Relaxed structures from a DFT study of the aqueous cleavage of the In-N bond of InF2(H2O)-NHIn(OH)2(H2O) (a cluster model of InN) by HF; 3 further explicit waters

They can include metastable forms and fragments. Learned potentials proposed many of the starting structures.

The reactants' complex (3 F, 14 H, 2 In, 1 N and 7 O atoms, singlet), relaxed in B3LYP-D4 in a continuum of water:
27
pbc="F F F"
O -2.487 1.96 1.894
In -0.923 0.997 1.015
O -0.118 0.099 2.979
O -1.316 -1.05 0.393
N 1.147 1.37 0.539
In 2.251 -0.488 0.285
O 2.1 -0.173 -1.95
F 4.269 -0.663 0.112
F 2.298 -0.628 2.424
F -0.201 0.491 -2.721
O -1.997 -1.332 -2.173
O 0.999 -2.157 0.145
O -1.493 1.803 -1.008
H -2.473 1.788 2.848
H 0.817 -0.246 2.863
H -1.695 -1.123 -0.53
H -0.428 -1.564 0.338
H 1.207 1.954 -0.3
H 2.367 -0.953 -2.462
H 1.166 0.076 -2.272
H 1.577 1.91 1.296
H -2.858 -0.995 -2.463
H -1.332 -0.665 -2.491
H 1.183 -2.773 0.871
H -0.646 -0.642 3.317
H -0.979 1.313 -1.737
H -2.435 1.693 -1.215

The products' complex (3 F, 14 H, 2 In, 1 N and 7 O atoms, singlet), relaxed in B3LYP-D4 in a continuum of water:
27
pbc="F F F"
O 0.664 -3.584 -1.235
In 0.245 -1.683 -0.59
O 1.125 -1.807 1.475
O -1.583 -1.205 0.284
N 1.747 -0.125 -1.009
In 0.232 2.139 1.699
O 1.007 0.453 2.638
F 1.981 3.248 1.8
F 0.276 2.233 -0.389
F -0.883 3.631 2.548
O -1.448 1.384 -2.225
O -1.68 1.009 1.524
O -0.583 -1.09 -2.644
H 1.08 -4.084 -0.516
H 0.66 -2.446 2.038
H -2.383 1.533 1.111
H -1.635 0.117 0.999
H 2.555 -0.19 -0.383
H 1.888 0.651 2.992
H 1.324 0.809 -0.88
H 2.096 -0.186 -1.97
H -2.338 1.382 -1.84
H -0.859 1.724 -1.507
H -2.275 -1.19 -0.395
H 1.07 -0.895 1.962
H -0.97 -0.167 -2.551
H -1.313 -1.66 -2.936

An intermediate (3 F, 14 H, 2 In, 1 N and 7 O atoms, singlet), relaxed in B3LYP-D4 in a continuum of water:
27
pbc="F F F"
O 3.781 0.868 -0.066
In 1.798 0.44 -0.368
O 0.902 0.702 -2.241
O 2.142 -1.781 -0.94
N 0.39 -0.339 1.069
In -1.424 -1.242 0.228
O -1.678 -2.371 2.245
F -0.184 -2.795 -0.543
F -2.56 0.424 0.877
F -3.128 -2.291 -0.272
O -1.37 2.733 0.526
O -1.389 -0.356 -1.838
O 1.246 2.602 0.152
H 4.3 0.051 -0.121
H 0.836 1.645 -2.455
H 1.264 -2.262 -0.852
H 2.423 -1.896 -1.862
H 0.86 -1.048 1.64
H -2.589 -2.67 2.406
H -1.431 -1.857 3.032
H 0.119 0.407 1.715
H -1.816 3.161 -0.22
H -1.828 1.856 0.641
H -2.09 0.301 -1.97
H -0.499 0.12 -2.052
H 0.255 2.672 0.307
H 1.671 2.927 0.961

The products' complex (3 F, 14 H, 2 In, 1 N and 7 O atoms, singlet), relaxed in B3LYP-D4 in a continuum of water:
27
pbc="F F F"
O 3.617 1.404 1.383
In 1.621 1.035 0.996
O -1.848 -3.299 -2.076
O 0.54 2.022 -0.517
N 0.971 2.639 2.489
In -1.82 -1.107 -1.365
O -1.028 -1.911 0.535
F -3.733 -1.44 -0.657
F 0.18 -1.119 -1.996
F -2.459 -0.474 -3.227
O 0.558 -0.516 1.92
O -1.743 0.95 -0.563
O 2.202 -0.606 -0.524
H 4.169 0.787 0.88
H -1.212 -3.484 -2.788
H -2.353 1.55 -1.02
H -0.802 1.407 -0.576
H 1.303 2.444 3.438
H -1.737 -2.193 1.134
H -0.048 2.723 2.537
H 1.337 3.558 2.225
H -0.388 -1.309 1.1
H 0.09 -0.202 2.709
H 0.952 1.861 -1.38
H -2.712 -3.58 -2.424
H 2.919 -0.319 -1.112
H 1.423 -0.819 -1.121

The reactants' complex (3 F, 14 H, 2 In, 1 N and 7 O atoms, singlet), relaxed in B3LYP-D4 in a continuum of water:
27
pbc="F F F"
O 3.272 -2.233 -0.394
In 1.591 -1.081 -0.594
O 2.797 0.926 -0.632
O -0.003 -2.721 -0.596
N 0.499 -0.184 1.045
In -0.858 1.413 0.432
O -0.68 2.363 2.525
F 0.777 2.538 -0.303
F -2.197 2.932 0.104
F -2.322 -1.699 -0.661
O 0.913 -0.494 -2.482
O -1.302 0.537 -1.594
O -2.559 0.056 1.154
H 3.013 -3.142 -0.174
H -0.442 0.226 -2.038
H -0.946 -2.341 -0.633
H 0.074 -3.327 -1.349
H -0.028 -0.901 1.552
H -0.628 1.727 3.259
H -1.418 2.956 2.747
H 1.172 0.198 1.717
H 1.532 0.141 -2.874
H 2.108 1.64 -0.507
H -1.78 -0.316 -1.404
H 3.424 1.025 0.102
H -2.575 -0.717 0.498
H -3.431 0.478 1.101
